Computed values

Adsorbed O* on the (110) facet of W (Im-3m) (unreconstructed vicinal (5 4 -1) surface, steps along [1-11], terrace width 11.6 Å, one O per 8.2 Å of step length, O at a step site coordinated to 1 terrace and 2 step-foot W atoms) was studied in DFT (PBEsol) (remark: not checked against measurements; on a coarse k-mesh; may be a saddle), where its energy above its best site at the step equals 1.15 eV.
the gas-phase dissociative ionization e⁻ + InH(NMe2) → InH + NMe2⁺ (rearranged) + 2 e⁻ was studied in B2GP-PLYP-D3(BJ)//ωB97X-D3(BJ) (remark: not checked against measurements), where its thermochemical threshold energy at 0 K equals 6.85 eV.
The band of the bend of SiH bonded to three Ru (mixed with the antisymmetric stretch of H bonded to Ru and Si; symmetric stretch of H bonded to Ru and Si; the highest in wavenumber of 3 such; one mode per cell) at the reacting site before the step Cl* + SiH3* → SiH3Cl (earlier: SiH3Cl dissociates at its bond to Cl) on clean Ru(0001) (slab model with a cell area of 1.0 nm²) was studied in r²SCAN+rVV10, where its share of the named motion in the band equals 42 %.
Within PBEsol + Landauer transport, the F-doped Σ9 (114)[1-10] symmetric tilt grain boundary in fcc Ir (Ir-site substitution, solute areal density 0.8 nm⁻²) (remark: the same calculation in r2SCAN missed its lab check on pure metals' clean boundaries; a lower structure may exist; may not be converged) is found to have a specific resistance added to the clean boundary's of 0.005 fΩ m², a specific resistance of 0.548 fΩ m², a mean electron reflection probability of 53.0 % and a Landauer conductance per area of 0.9679 ×10¹⁵ S/m².
Within ωB97M-V/C-PCM//B3LYP-D4, neutral hydrolysis of the Si–O bond in the Zr silicate model cluster SiF3-OZr(OH)3 in water (microsolvated by 3 additional waters, in pure water, associative channel) (remark: this method missed its lab check; includes the metal's uptake of water; the metal may hold too few waters; forms with a further bridge, which can be much lower, were left out) is found to have a Gibbs energy of the third intermediate relative to the separated reactants (adduct, 25 °C) of -47.4 kJ/mol, a Gibbs energy of the fourth intermediate relative to the separated reactants (adduct, 25 °C) of -35.4 kJ/mol, a Gibbs energy of the fifth transition state relative to the separated reactants (Si-O breaks, 25 °C) of -17.9 kJ/mol and a Gibbs energy of the product complex relative to the separated reactants (25 °C) of -51.4 kJ/mol.
Within binary-encounter-Bethe (BEB) theory on G0W0 levels//ωB97X-D3(BJ), gaseous Zn(OEt)2 (name: diethoxozinc) (remark: not checked against measurements) is found to have a total electron-impact ionization cross section at 70 eV of 17.6 Å², a total electron-impact ionization cross section at 100 eV of 17.7 Å², a total electron-impact ionization cross section at 200 eV of 15.0 Å², a total electron-impact ionization cross section at 500 eV of 9.40 Å² and a total electron-impact ionization cross section at 1000 eV of 5.90 Å².
GaN:F (P63mc, [F] = 1.2×10²¹ cm⁻³, 2.78% of N sites) (periodic charge-neutral dopants, lattice of the undoped crystal from r2SCAN, site point group m, no spin-orbit coupling) was studied in LAK on r²SCAN geometries (remark: not checked against measurements; another form is close in energy, and other methods may prefer it), where its calculated mean energy of the impurity band in the gap (above the valence band edge) equals 1.34 eV, its calculated bottom of the impurity band in the gap (above the valence band edge) equals 0.99 eV, its calculated top of the impurity band in the gap (above the valence band edge) equals 1.43 eV, its filling of the impurity band in the gap equals 100 %, its share on F of the impurity band in the gap equals 9 % and its share on F's neighbors of the impurity band in the gap equals 40 %.
Within r²SCAN with HSE06 band edges, Te-site Ir (Ir_Te) in paratellurite (TeO2) (remark: a further charge may be stable) is found to have a highest stable charge of 2 e.
interstitial O near the interface of amorphous HfO2 on amorphous InGaZnO4 (3.2 Å into the amorphous HfO2 from interface 2, bonded to 1 Hf + 1 O at charge +2, bonded to 1 Ga + 2 In + 1 Zn at charge -2, Fermi level at the VBM of amorphous InGaZnO4, against O2 molecules) was studied in HSE06 hybrid DFT (remark: one site in one model; the defect moves or rebonds away from this site; not checked against measurements), where its formation energy (charge 0) equals 0.74 eV.
One P atom captured by the Nb monovacancy in NbAl3 (I4/mmm) (phosphorus with 8 Al in its first coordination shell) was studied in r2SCAN meta-GGA, where its vibrational energy ħω of P in the fixed host (lowest of three modes) equals 34 meV, its vibrational energy ħω of P in the fixed host (middle of three modes) equals 34 meV and its vibrational energy ħω of P in the fixed host (highest of three modes) equals 38 meV.
The band of the bend of OH bonded to Si (mixed with the Si-O stretch of OH bonded to Si; motion of the slab's own bonds; the 3rd highest in wavenumber of 3 such; one mode per cell) at the reacting site after the step O-H* + SiPh(OMe)3 → O-SiPh(OMe)2* + MeOH on Q³ α-cristobalite SiO2(101) surface (4.9 SiOH nm⁻²) (slab model with a cell area of 1.6 nm²) was studied in r²SCAN+rVV10 (remark: not checked against measurements; the product may have lower forms), where its infrared intensity (per cell, field normal to the surface) equals 4.0 km/mol.
a single F-for-O substitution in amorphous-phase Ga2O3 (in place of an O atom that had three Ga nearest neighbors at 1.81, 1.89 and 1.90 Å) was studied in r2SCAN meta-GGA (remark: a learned potential made the glass; not checked against measurements; one site in one model), where its Fermi level, counted upwards from the conduction band minimum, at which the ion takes two electrons and parts into a neutral O vacancy and a distant ion (charge +1) equals 0.10 eV.
An ordered alloy with Zn on 1 of 16 Ge sites in Ge (Fd-3m) (neutral Ge15Zn cell of symmetry F-43m) was studied in RPBE, where its mean lattice constant a (of the host's cell) equals 5.819 Å.
loss of CH3 from adsorbed Al(CH3)3, giving Al(CH3)2* and CH3*, on Al-terminated Al3Ti(110) already carrying 3.6 CH3CH(CH3)O per nm² (periodic surface cell of 1.4 square nanometres) was studied in r²SCAN+rVV10//rev-vdW-DF2 (remark: the same calculation in rev-vdW-DF2 missed its lab check on clean surfaces' barriers; the layer rearranges into a higher form than its reference, and a lower one may exist; an adsorbed state may be short-lived; the saddle has no imaginary mode on a rigid slab), where its reverse activation barrier from the separately adsorbed products equals 1.09 eV.
Ga-site Au (Au_Ga) in wurtzite GaN (q = -2, defect density 1×10²⁰ cm⁻³, without phonon-carrier scattering, orientational average) was studied in r²SCAN + T-matrix and Boltzmann transport (remark: this method missed its lab check on dopants that give free carriers), where its lattice thermal conductivity at 300 K (with only the defect's mass change) equals 109 W/(m K).
the reaction BH3* → BH2* + H* on Mo(110) precovered with 6.2 I per nm² (1.12 nm² cell) was studied in harmonic transition-state theory on r²SCAN+rVV10//rev-vdW-DF2 (remark: the same calculation in rev-vdW-DF2 missed its lab check on clean surfaces' barriers), where its log10 of the forward rate constant in s⁻¹ (200 °C) equals 13.0, its log10 of the forward rate constant in s⁻¹ (300 °C) equals 13.1, its log10 of the forward rate constant in s⁻¹ (400 °C) equals 13.1 and its log10 of the backward rate constant in s⁻¹ (300 °C, per site at unit coverages) equals 8.6.
the reaction Si2Cl6* → SiCl2SiCl3* + Cl* on Co/Si-terminated CoSi(100) precovered with 6.8 Cl per nm² (1.17 nm² cell) was studied in RPBE//rev-vdW-DF2 (remark: it binds differently on the clean surface), where its energy of the transition state less that on the clean surface, both relative to the gas equals 4.13 eV.
Within transition-state theory on ωB97M-V//r²SCAN+rVV10, the etch step CF3I(g) → CF3 (on 1 In) + I (on 1 P) (CF3I breaking its C-I bond) on bare InP(110) (1.47 nm² cell) (remark: not checked against measurements) is found to have a log10 of the rate of crossing the barrier in s⁻¹ (from the gas at 1 Torr, per free site, 25 °C) of -9.9, a log10 of the rate of crossing the barrier in s⁻¹ (from the gas at 1 Torr, per free site, 250 °C) of -5.0, a log10 of the rate of crossing the barrier in s⁻¹ (from the gas at 1 Torr, per free site, 600 °C) of -2.2, a log10 of the rate constant of crossing the barrier in s⁻¹ (from the adsorbed state, 25 °C) of -7.7, a log10 of the rate constant of crossing the barrier in s⁻¹ (from the adsorbed state, 250 °C) of 1.0 and a log10 of the rate constant of crossing the barrier in s⁻¹ (from the adsorbed state, 600 °C) of 5.7.
Within HSE06 ΔSCF on r²SCAN geometries, a metal with a share of the trapped electrons at an O vacancy (charge 0) in amorphous In-Ga-Zn oxide (In:Ga:Zn = 5:1:6) (remark: not checked against measurements; a learned potential made the glass; some sites may ionize in a larger cell; some sites include a lasting rearrangement of the glass) is found to have a core-level Ga 2p binding-energy shift (relative to its element's mean in the defect-free film, mean over 7 sites where that is Ga) of -0.47 eV, a core-level Ga 2p binding-energy shift (relative to its element's mean in the defect-free film, lowest of 7 sites where that is Ga) of -1.03 eV, a core-level Ga 2p binding-energy shift (relative to its element's mean in the defect-free film, highest of 7 sites where that is Ga) of 0.03 eV, a scatter (1σ) of the core-level Ga 2p binding-energy shift (over 7 sites where that is Ga) of 0.31 eV, a core-level In 3d binding-energy shift (relative to its element's mean in the defect-free film, mean over 26 sites where that is In) of -0.34 eV and a core-level In 3d binding-energy shift (relative to its element's mean in the defect-free film, lowest of 26 sites where that is In) of -0.91 eV.
interstitial hydrogen in amorphous indium silicon oxide (In:Si = 5:1) (charge -1, hydroxyl O bonded to In at 2.22, 2.23 and 2.23 Å, next O at 1.61 Å from H) was studied in r2SCAN meta-GGA (remark: a learned potential made the glass; this method's wavenumbers just missed their lab check), where its harmonic O-H stretch wavenumber equals 2846 cm-1, its O-H bond length equals 1.007 Å and its Bader charge of H equals 0.61 e.
Within optB88-vdW on rev-vdW-DF2 geometries, an ordered monolayer of the phosphonic acid C4H11O3P (R-PO(OH)2 → RPO3H* + ½ H2, R = butyl) on clean Nb(110) (remark: not checked against measurements; a small difference, which magnifies errors) is found to have a reaction energy per added molecule (on going from 3.72 to 4.34 per nm², negative if favourable) of -3.4 eV and a reaction energy per added molecule (on going from 4.34 to 5.21 per nm², negative if favourable) of -2.9 eV.
Within RPBE-D3//r²SCAN+rVV10, trisilylamine adsorbed on bare wurtzite ZnO(10-10) (coverage 0.75 per nm², intact) (remark: not checked against measurements; at best metastable, as a reacted form is lower in r2SCAN+rVV10) is found to have an adsorption energy (negative if bound) of -1.34 eV.
Within ωB97M-V//ωB97X-D3(BJ), the gas-phase oxidative addition CoCl2 + SiH2Cl2 → Co(SiH2Cl)Cl3 is found to have a Eckart tunneling factor at the highest transition state (100 °C, sextet path) of 1, a Eckart tunneling factor at the highest transition state (200 °C, sextet path) of 1, a Eckart tunneling factor at the highest transition state (300 °C, sextet path) of 1 and a Eckart tunneling factor at the highest transition state (400 °C, sextet path) of 1.
Within LAK on r²SCAN geometries, a Ga atom (bonded to 4 O at 1.84 to 1.87 Å) in amorphous 1:4:1 indium-gallium-zinc oxide (quenched structure 3, no defects) (remark: such values missed their lab check; a learned potential made the glass) is found to have a quadrupole coupling C_Q of ⁷¹Ga of -19.7 MHz.
Within TASK on r²SCAN geometries, beryllium-doped 4H-SiC (P6_3mc) with [Be_C] = 7.6×10²⁰ cm⁻³ (1.56% of that sublattice) (periodic supercell, dopant charge state q = 0, k site next to 4 Si, undoped r2SCAN cell parameters, site point group 3m, SOC not included) (remark: not checked against measurements; another form is close in energy, and other methods may prefer it; the valence band edge is ill-defined) is found to have a calculated mean energy of the second-lowest minority-spin impurity band in the gap (above the valence band edge) of 1.66 eV, a calculated bottom of the second-lowest minority-spin impurity band in the gap (above the valence band edge) of 1.42 eV, a calculated top of the second-lowest minority-spin impurity band in the gap (above the valence band edge) of 1.86 eV, a filling of the second-lowest minority-spin impurity band in the gap of 0.0 %, a share on Be of the second-lowest minority-spin impurity band in the gap of 24 % and a share on Be's neighbors of the second-lowest minority-spin impurity band in the gap of 33 %.
A hydroxyl's O at interstitial H (charge +1) in In-Ga-O in the amorphous phase (In:Ga at. ratio 1:2) was studied in r²SCAN with half a core hole (remark: such values missed their lab check; a learned potential made the glass; some sites aren't minima in HSE06; some sites include a lasting rearrangement of the glass), where its centroid of the O K-edge absorption (over 528 to 548 eV, with 1 eV broadening, calibrated to ZnO's measured peak, mean over the 7 sites where it's bonded to 2 Ga) equals 540.52 eV, its centroid of the O K-edge absorption (over 528 to 548 eV, with 1 eV broadening, calibrated to ZnO's measured peak, mean over the 7 sites where it's bonded to 2 In and 1 Ga) equals 540.22 eV, its centroid of the O K-edge absorption (over 528 to 548 eV, with 1 eV broadening, calibrated to ZnO's measured peak, mean over the 10 sites where it's bonded to 1 In and 1 Ga) equals 540.22 eV, its centroid of the O K-edge absorption (over 528 to 548 eV, with 1 eV broadening, calibrated to ZnO's measured peak, mean over the 4 sites where it's bonded to 1 In and 2 Ga) equals 540.49 eV, its shift of the onset of the O K-edge absorption (relative to the same atom without the defect, mean over 32 sites) equals 1.88 eV and its shift of the onset of the O K-edge absorption (relative to the same atom without the defect, lowest of 32 sites) equals 0.81 eV.
Within r2SCAN meta-GGA, heavily Ge-doped In2O3 (Ia-3) with 1.56% substitution on the In sublattice (4.8×10²⁰ cm⁻³) (ordered neutral dopant array, site with 6 oxygen neighbours, undoped r2SCAN cell, site symmetry -3) (remark: not checked against measurements; another form is close in energy, and other methods may prefer it) is found to have a mean nearest-neighbor distance of Ge of 1.958 Å, a displacement of Ge from the lattice site of 0.00 Å, a mean nearest-neighbor distance of the replaced atom in the undoped host of 2.183 Å, a mean linear lattice strain if the cell were freed of -0.085 %, a linear lattice strain per dopant density of -1.79 Å³ and a calculated change in the band gap from the dopants' lattice strain alone of 0.015 eV.
Within r2SCAN meta-GGA, TaAl3 (I4/mmm) (D0₂₂ structure, (001)[010] shear at a constant hydrostatic pressure of 8 GPa, other stresses relaxed, stress and strain measured from the pressurized state) is found to have a volume change (at 1.4% shear strain) of 0.0 %, a volume change (at 3.5% shear strain) of 0.1 %, a volume change (at 7% shear strain) of 0.4 %, a volume change (at 10.5% shear strain) of 0.9 %, a volume change (at 14% shear strain) of 1.6 % and a volume change (at 17.5% shear strain) of 2.3 %.
Within RPBE ΔSCF on r²SCAN+rVV10 geometries, a surface Ti atom (bonded to 5 N, and to Si of the adsorbate; 0.1 Å below the adsorbate-free surface's top heavy atom) beside reacted SiI4 (split into I3Si (on Ti) and I (on Ti)) on bare TiN(100) (coverage 0.86 per nm²) (remark: its lab check passed, but had no case like this; its calibration, in a metal, may not carry over; other products may be lower) is found to have a core-level Ti 2p3/2 binding energy (from the Fermi level, calibrated to one measured line) of 454.72 eV.
Within r²SCAN+rVV10 + SOC, an adatom of K on free-standing monolayer GaSe (remark: a shallow level, mostly set by the cell's size; depends on the cell's size; such values missed their lab check) is found to have a transition level above valence band (+1/0) of 2.20 eV, a transition level below conduction band (+1/0) of 0.37 eV and a transition level relative to the vacuum level (+1/0) of -3.86 eV.
Al-site Mn (Mn_Al) in rhombohedral LaAlO3 (lowest formation energy configuration for each q) was studied in DD-r²SCAN (remark: not checked against measurements), where its transition level above valence band (+1/0) equals 2.99 eV.
The H interstitial neighboring Si-site Ga (H_i–Ga_Si) in 4H-SiC (P63mc) (quasi-cubic Si site, spin moment 1 μB in charge state -1 and 0 μB in charge state -2) was studied in HISS (remark: one charge is never the lowest (negative U); the pair isn't bound at some charges), where its mass-weighted displacement ΔQ between the charge states (-1/-2) equals 1.17 amu^½ Å and its largest displacement of an atom between the charge states (-1/-2) equals 0.25 Å.